Computed values

The (113) surface of ErRu4TaZr2 (P4/mmm, no. 123) was studied in DFT (r2SCAN), where its surface energy equals 2.30 J/m². The (010) surface of Cs2Ge3Hf3O16RbSb (Cc, no. 9) was studied in DFT (r2SCAN), where its surface energy equals 1.12 J/m². The (012) surface of HoPdSc (Pnma, no. 62) was studied in DFT (r2SCAN), where its surface energy equals 1.37 J/m². The (01-11) surface of Mo5Ru (P-3m1, no. 164) was studied in r2SCAN+rVV10, where its surface energy equals 3.26 J/m². Within DFT (r2SCAN), the (10-13) surface of Ag2O9Ti4 (P-3c1, no. 165) is found to have a surface energy of 0.98 J/m². The (110) surface of As2PbTe4 (C2/c, no. 15) was studied in r2SCAN+rVV10, where its surface energy equals 0.31 J/m². Within r2SCAN+U+rVV10, the (0001) surface of Cl6MnZr2 (P-3m1, no. 164) is found to have a surface energy of 0.14 J/m². The (10-11) surface of AsLiSe2 (R-3m, no. 166) was studied in r2SCAN+rVV10, where its surface energy equals 0.35 J/m². Within DFT (r2SCAN), the (001) surface of LiCa3Ni8O16 (P1) is found to have a surface energy of 1.18 J/m². The (0001) surface of CsScP2S6 (P312) (another cut) was studied in r2SCAN+rVV10 (remark: may be polar), where its surface energy equals 0.53 J/m². The (10-10) surface of LiMo3O8Sc (P63mc, no. 186) was studied in r2SCAN+U, where its surface energy equals 1.64 J/m². The (11-20) surface of Al3KP4Sn (P63mc, no. 186) was studied in r2SCAN+rVV10, where its surface energy equals 1.05 J/m².